Calculated properties

According to ωB97M-V/SMD//B3LYP-D4, the aqueous cleavage of the Si-N bond of Si(OH)F2-NHSiH3 (a cluster model of silicon nitride) by H2PO4⁻ (3 further explicit waters, etchant at 1 mol/L, associative path) (remark: this method missed its lab check) has an electronic energy of the post-reactive complex measured from the reactants at infinite separation of -98.2 kJ mol⁻¹.
At the ωB97M-V/SMD//B3LYP-D4 level, aqueous-phase Hf–O bond breaking by H3PO4 in the Hf(OH)3-OY(OH)2(H2O) cluster modelling doped or mixed-composition HfO2 (3 further explicit waters, etchant at 1 mol/L, a path on which the metal first binds the new group) (remark: this method missed its lab check; includes the metal's uptake of water; the metal may hold too few waters; forms with a further bridge, which can be much lower, were left out) shows an electronic energy of the post-reactive complex measured from the reactants at infinite separation of -244.9 kJ mol⁻¹.
According to ωB97M-V/SMD//B3LYP-D4, the wet-etch reaction in which aqueous OH⁻ breaks the Si-Si bond of silicon modeled as a Si(SiH3)(OH)2-SiH3 cluster (no further explicit waters, etchant at 1 mol/L, associative path) (remark: this method missed its lab check; with so few waters the separated reactants lie too high, so the etchant seems too reactive) has an electronic energy of the post-reactive complex measured from the reactants at infinite separation of -186.0 kJ mol⁻¹.
According to ωB97M-V/SMD//B3LYP-D4, H3O⁺-assisted cleavage of the Si–O bond by H3PO4 in water for the Si(OH)3-OSiH3 cluster model of SiO2 (3 further explicit waters, etchant at 1 mol/L, its parts already together, associative path) (remark: this method missed its lab check) has an electronic energy of the post-reactive complex measured from the reactants at infinite separation of -34.2 kJ mol⁻¹.
According to ωB97M-V/SMD//B3LYP-D4, the reaction of F⁻ with SiF2-NH in ring SiF2NH(SiH2NH) in water, cleaving the Si-N bond (cluster model of silicon nitride) (3 further explicit waters, etchant at 1 mol/L, associative path) (remark: this method missed its lab check) has an electronic energy of the post-reactive complex measured from the reactants at infinite separation of -198.3 kJ mol⁻¹.
According to ωB97M-V/SMD//B3LYP-D4, the wet-etch reaction in which aqueous HF2⁻ breaks the Si-Si bond of silicon modeled as a SiH2(SiH3)-SiH3 cluster (2 further explicit waters, etchant at 1 mol/L, associative path) (remark: this method missed its lab check) has an electronic energy of the post-reactive complex measured from the reactants at infinite separation of -113.5 kJ mol⁻¹.
At the ωB97M-V/SMD//B3LYP-D4 level, the aqueous cleavage of the Si-Ge bond of SiH(OH)2-GeH3 (a cluster model of SiGe) by water (helped by H3PO4) (3 further explicit waters, etchant at 1 mol/L, associative path) (remark: this method missed its lab check) shows an electronic energy of the post-reactive complex measured from the reactants at infinite separation of -131.2 kJ mol⁻¹.
At the ωB97M-V/SMD//B3LYP-D4 level, the aqueous cleavage of the Si-Si bond of SiH(OH)-SiH2 in the ring SiH(OH)(SiH2)5 (a cluster model of amorphous silicon) by OH⁻ (3 further explicit waters, etchant at 1 mol/L, associative path) (remark: this method missed its lab check) shows an electronic energy of the post-reactive complex measured from the reactants at infinite separation of -165.5 kJ mol⁻¹.